## Pd$_{6}$GeSi$_{2}$ (P-62m, no. 189)
PET-OMat-S (machine-learned potential) results
elastic stiffness c44: 80.40 GPa
ν (Hill average): 0.396
longitudinal acoustic velocity (polycrystalline average): 4.718 km s⁻¹
transverse elastic wave velocity in the polycrystal: 1.958 km s⁻¹
elastic Debye temperature θ$_{D}$: 268.7 K

## InGaSb$_{2}$ (P3m1, no. 156)
GGA-PBEsol results
remark: doubtful
elastic stiffness c44: 20.00 GPa
ν (Hill average): 0.292
empirical Vickers hardness estimate: 3.441 GPa
longitudinal acoustic velocity (polycrystalline average): 3.700 km s⁻¹
transverse elastic wave velocity in the polycrystal: 2.005 km s⁻¹
elastic Debye temperature θ$_{D}$: 211.3 K

## InAlCTe (R3m, no. 160)
MACE-MPA-0 (machine-learned potential) results
remark: doubtful: it relaxed to a cell whose proportions differ from the given one's by over 8%
elastic stiffness c44: 14.23 GPa
ν (Hill average): 0.365
longitudinal acoustic velocity (polycrystalline average): 3.900 km s⁻¹
transverse elastic wave velocity in the polycrystal: 1.798 km s⁻¹
elastic Debye temperature θ$_{D}$: 221.3 K

## Al$_{2}$CTe (R3m, no. 160)
PET-MAD-S 1.6 (machine-learned potential) results
elastic stiffness c44: 33.82 GPa

## CuAlHfTiO$_{6}$ (R3, no. 146)
MACE-MPA-0 (machine-learned potential) results
elastic stiffness c44: 56.53 GPa
maximum zone-centre vibrational frequency of the computational cell: 676.4 cm^-1
energy relative to the composition-weighted average of CuAlTi$_{2}$O$_{6}$ and CuAlHf$_{2}$O$_{6}$ in their R3 forms: 14.26 meV per atom
ν (Hill average): 0.332
longitudinal acoustic velocity (polycrystalline average): 6.325 km s⁻¹
transverse elastic wave velocity in the polycrystal: 3.173 km s⁻¹

## YScIn$_{2}$N$_{4}$ (R3m, no. 160)
PET-OMat-S (machine-learned potential) results
elastic stiffness c44: 82.09 GPa
ν (Hill average): 0.253

## ScAlO$_{3}$ (R3c, no. 161)
SevenNet-l3i5 (machine-learned potential) results
elastic stiffness c44: 95.63 GPa
ν (Hill average): 0.279
longitudinal acoustic velocity (polycrystalline average): 8.885 km s⁻¹
transverse elastic wave velocity in the polycrystal: 4.920 km s⁻¹
elastic Debye temperature θ$_{D}$: 756.2 K
experiment: ScAlO3 (Pnma): transverse speed of sound 4.86 km/s (polycrystal, bulk density 4.15 g/cm3); ScAlO3 (perovskite, Pnma): longitudinal speed of sound 10.08 km/s (isotropic aggregate value)

## In2Ga3P5 (R3m)
PET-OMAD-S+D3(BJ) (machine-learned potential) results
elastic stiffness c44: 31.51 GPa
ν (Hill average): 0.295
empirical Vickers hardness estimate: 5.513 GPa
longitudinal acoustic velocity (polycrystalline average): 5.240 km s⁻¹
transverse elastic wave velocity in the polycrystal: 2.827 km s⁻¹
elastic Debye temperature θ$_{D}$: 337.4 K